Calculations on a rearranged form of amorphous Si3N4 with NH2 and NH, after replacing 3.4 NH2 per nm² by Br (1.16 nm² cell) with r2SCAN+rVV10 (remark: a rebuilt layer, which a real surface needn't reach; from a provisional projection; one patch of a glass that a learned potential made) yield a ⟨ICOHP⟩ of intact Si–N back bonds, before modification, surface Si sites taking up 1 added Br of -8.02 eV and an average Si-N back-bond ICOHP after surface modification (unbroken bonds, surface Si with 1 added Br) of -8.16 eV.
Calculations on AlN(10-10), with one NH2 on each top Al and one H on each top N, after replacing 6.5 NH2 per nm² by Cl (surface area of 0.93 nm² per cell) with r2SCAN+rVV10 (remark: from a provisional projection) yield a ⟨ICOHP⟩ of intact Al–N back bonds, before modification, surface Al sites taking up 1 added Cl of -5.41 eV and an average Al-N back-bond ICOHP after surface modification (unbroken bonds, surface Al with 1 added Cl) of -5.33 eV.